Computed values

gas-phase dissociative electron attachment e⁻ + ZnEt(SiMe3) → Zn(SiMe3) + C2H5⁻ by r2SCAN-D4//ωB97X-D3(BJ) (remark: not checked against measurements) -> thermochemical threshold E<sub>th</sub>(0 K) 2.90 eV
layer of adsorbed CH<sub>3</sub> on aluminum-terminated Al<sub>3</sub>Ti (110), surface cell area 1.4 nm² by RPBE//rev-vdW-DF2 (remark: not checked against measurements; the surface itself rearranges; at best metastable in rev-vdW-DF2; may be far too high, as forms that rebuild the surface were set aside) -> coverage-averaged adsorption energy at 11.4/nm², per adsorbate, negative when stable -0.98 eV, coverage-averaged adsorption energy at 12.9/nm², per adsorbate, negative when stable -0.82 eV, coverage-averaged adsorption energy at 13.6/nm², per adsorbate, negative when stable -0.76 eV
SiClOCH(CH<sub>2</sub>N(CH<sub>3</sub>)<sub>2</sub>)(CH<sub>3</sub>) on Si-terminated NiSi<sub>2</sub>(111) by rev-vdW-DF2 (remark: this method missed its lab check) -> formation energy (against CH4(g), NH3(g), H2O(g), SiH4(g), HCl(g) and H2(g)) 1.97 eV
InGaZnO<sub>4</sub> in a low-density amorphous state at 5.24 g/cm³, O atom (bonded to 2 Ga and 1 Zn; 2.83 Å from the defect) at an O vacancy holding one H (charge -1; as H on metal; the missing O was bonded to 2 Ga and 1 Zn; nearest metals Ga at 1.8 Å, Ga at 1.9 Å, Zn at 2.4 Å, Zn at 3.1 Å and Zn at 3.3 Å) by r²SCAN (remark: such values missed their lab check; a learned potential made the glass; metals trap two of the electrons, and in HSE06 such forms are almost never as stable as charge +1) -> ¹⁷O quadrupole coupling C_Q (eQV_zz/h) 4.51 MHz, η<sub>Q</sub> 0.59
gaseous PMe⁻, doublet, anion of: methylphosphorus by ωB97X-D3(BJ) -> Hirshfeld partial charge on phosphorus -0.73 e, sum of Hirshfeld atomic charges over the CH3 ligand -0.27 e, Hirshfeld spin population ρ<sub>spin</sub>(P) 0.91, Hirshfeld spin population on CH₃ 0.10
w-CoO(0001) with a bridging OH density of 5.7 × 10¹⁴ cm⁻² (Co native oxide model), reaction Ru(tmm)(CO)3 → Ru(tmm)(CO)2* + CO (Ru(tmm)(CO)3 = tricarbonyl(trimethylenemethane)ruthenium) at a full inhibitor layer of acetic acid (bound by AcOH + OH* → C2H3O2* + H2O; 5.7 per nm²), supercell area 1.40 nm², p<sub>gas</sub> = 10 Pa by transition-state theory on r2SCAN+rVV10 (remark: not checked against measurements; from a constrained structure, not a true saddle; the final products' energy is unknown; with estimated vibrations) -> log10 of net reaction events per site per second at 150 °C, disregarding competing reactions -59.0, log10 of net reaction events per site per second at 250 °C, disregarding competing reactions -47.9, log10 of net reaction events per site per second at 350 °C, disregarding competing reactions -40.3
reaction Pt(CH3)3(Cp)* + H* → Pt(CH3)2(Cp)* + CH4* on Si-terminated PtSi(011) (axes b < a < c) by harmonic transition-state theory on optB88-vdW//rev-vdW-DF2 (remark: the same calculation in rev-vdW-DF2 missed its lab check on barriers) -> log10(k<sub>f</sub>/s⁻¹) at 200 °C, per site at unit coverages 2.4, log10(k<sub>f</sub>/s⁻¹) at 300 °C, per site at unit coverages 4.1, log10(k<sub>f</sub>/s⁻¹) at 400 °C, per site at unit coverages 5.3, log10 of the reverse rate constant in s⁻¹ at 300 °C, per site at unit coverages -13.3
clean Si(001)-2×1, reaction SiHCl(g) → SiHCl* (addition to dangling bonds; the Si atom bridges the two sites) at neighbouring atoms of two dimers in one row (bare Ge and bare Ge), 2.36 nm² cell by RPBE//r2SCAN+rVV10 (remark: not checked against measurements; a state with two lone dangling bonds may have a lower, spin-polarized form) -> reaction energy relative to the separated reactants -1.82 eV
Ge(100)-p(2×2) (clean, buckled dimers), surface Ge atom (bonded to 3 Ge, and to Al of the adsorbate; 0.3 Å below the adsorbate-free surface's top heavy atom) beside reacted AlMe3 (split into C2H6Al (on Ge) and CH3 (on Ge)), 0.78 nm⁻² coverage by HSE06 ΔSCF on r2SCAN+rVV10 geometries (remark: its lab check passed, but had no case like this; a 3p hole stands in for the 3d one; other products may be lower) -> Ge 3d5/2 BE (vs. E<sub>vac</sub> of the adsorbate-free surface, one-point calibration to experiment) 33.65 eV, Ge 3d5/2 BE shift from the substrate signal -0.17 eV
2H-MoSe<sub>2</sub> (monolayer, free-standing), defect: CH_Se by r2SCAN+rVV10 -> q at E<sub>F</sub> = E<sub>VBM</sub> + E<sub>g</sub>/2 -1 e
the reaction RuH2(PF3)4* → RuH2(PF3)3* + PF3* on Ru(0001) precovered with 5.7 CO per nm², 1.59 nm² cell by RPBE//rev-vdW-DF2 (remark: this method puts whole depositions too far uphill; it may split as it lands) -> reaction energy for separately adsorbed reactants and products -2.17 eV
amorphous indium gallium zinc oxide with an atomic ratio of In:Ga:Zn = 1:1:2, O atom (bonded to 1 In, 1 Ga and 2 Zn; 2.92 Å from the defect) at an O vacancy (charge +2; the missing O was bonded to 1 Ga and 2 Zn; nearest metals Zn at 1.9 Å, Zn at 2.1 Å, Ga at 2.6 Å, Ga at 3.1 Å and Zn at 3.2 Å) by r²SCAN (remark: such values missed their lab check; a learned potential made the glass) -> ¹⁷O quadrupole coupling C_Q (eQV_zz/h) -3.72 MHz, η<sub>Q</sub> 0.88
the (41-53) twin boundary in WC-type WC by RPBE (remark: not checked against measurements) -> GB energy 3.747 J/m2
non-crystalline Si<sub>2</sub>N<sub>2</sub>O, reaction Si-N + HBr → Si-Br + H-N of one molecule with one Si-N bond, cleavage of one typical 1.78 Å bond between the attacked Si (bonded to 1 O, 3 N) and N (bonded to 3 Si, at 123° and 123° to the cleaved bond) by rev-vdW-DF2 on r2SCAN+rVV10 geometries (remark: the same calculation in r2SCAN+rVV10 missed its lab check on reaction energies; a learned potential made the glass; the molecule splits at another bond first; the attacked bond doesn't fully break) -> ΔE<sub>rxn</sub> (vs. free molecule + empty glass, negative = favourable) 1.81 eV
t-hafnia, Mo interstitial (Mo<sub>i</sub>) by HSE06 (remark: a lower state may be missing; less sure for a partly filled d or f shell; the host's gap may be too narrow; this method missed its lab check) -> (2+/3+) defect level above the top of the valence band 2.84 eV, (2+/3+) defect level below the bottom of the conduction band 3.47 eV
atomic Cl adsorbed on β-Si3N4(0001) with 6.0 Cl and 6.0 NH per nm², coverage 0.67 per nm² by r2SCAN+rVV10 -> E<sub>def</sub>(surface) 0.21 eV, interaction energy of adsorbate and substrate frozen in their adsorbed geometries -0.58 eV, non-local dispersion part of the adsorption energy -0.15 eV, change in zero-point energy upon adsorption 0.02 eV, maximum harmonic frequency of the adsorbate 160 cm-1
free pair of neutral aluminum and iodine atoms, b = 0 trajectory on the lowest electronic state found, as a function of relative translational energy by scalar-relativistic MP2 (remark: not checked against measurements; less sure, as one determinant describes the pair poorly) -> turning-point distance for a collision energy of 1000 eV 0.549 angstrom
iridium (Ir) (Fm-3m), Pt at a substitutional site (Pt<sub>Ir</sub>) by LAK + defect scattering theory (remark: spin-orbit coupling would change it) -> residual resistivity per atomic percent in the dilute limit 0.766 μΩ cm per at.%
B in place of one Si atom 6.1 Å below the Si-terminated CoSi2(111) surface by rev-vdW-DF2 (remark: a whole plane shifted sideways, so it may depend on the slab's size) -> B z-coordinate relative to the top atoms of the clean slab (positive towards vacuum) -6.38 angstrom, off-centre displacement of the boron atom 0.42 angstrom, distance from the boron atom to its nearest cobalt neighbor 2.04 angstrom, distance from the boron atom to its nearest silicon neighbor 2.34 angstrom, QTAIM charge of B -0.24 e, greatest distance moved by a host atom 0.67 angstrom
gas-phase ion-pair dissociation e⁻ + MoF<sub>2</sub>(OH) → MoF(OH)⁺ + F⁻ + e⁻ by r2SCAN-D4//ωB97X-D3(BJ) (remark: not checked against measurements) -> thermochemical threshold E<sub>th</sub>(0 K) 10.07 eV
gas-phase dissociation AlCl3(NCMe)⁻ → AlCl2(NCMe)⁻ (as loosely held pieces) + Cl, NCMe: acetonitrile by ωB97M-V//ωB97X-D3(BJ) (remark: not checked against measurements) -> ΔE<sub>diss</sub>(0 K) 4.52 eV
adsorbate-free W (110) facet, surface W atom (bonded to 10 W, and to C of the adsorbate; level with the adsorbate-free surface's top heavy atom; one of 2 alike) beside reacted AlMe3 (split into CH3Al (on W) and 2 × CH3 (on W)), 0.88 nm⁻² coverage by r2SCAN+rVV10 (remark: other products may be lower) -> shortest W-W bond distance 2.69 angstrom, longest W–W bond 3.18 angstrom, W–C bond length to the adsorbate 2.27 angstrom
lone Sb atom on a substrate-free h-BN monolayer having a single vacancy at an N site by r2SCAN+rVV10 (remark: not checked against measurements) -> energy barrier for penetration through the sheet from above, measured from the landing site 6.63 eV, through-sheet diffusion barrier from below, starting at the landing site 6.63 eV
amorphous Al2O3 with 7.2 OH per nm², reaction [C2H3O2]* + WCl5 → Cl* + [C2H3O2]WCl4* at a full inhibitor layer of acetic acid (bound by AcOH + OH* → C2H3O2* + H2O; 5.4 per nm²), 1.11 nm² cell, gas at 10 Pa by transition-state theory on optB88-vdW//r2SCAN+rVV10 (remark: not checked against measurements; from a constrained structure, not a true saddle; one patch of a glass that a learned potential made; the reference layer relaxed to a lower form; the slab has a lower form; with estimated vibrations) -> Arrhenius activation energy referenced to the adsorbed state at 400 °C 2.27 eV, lg(k/s⁻¹) for the reaction starting from the adsorbed state, 400 °C -3.8, log10 of the site-normalised forward rate (s⁻¹) at 400 °C, reverse step neglected -8.7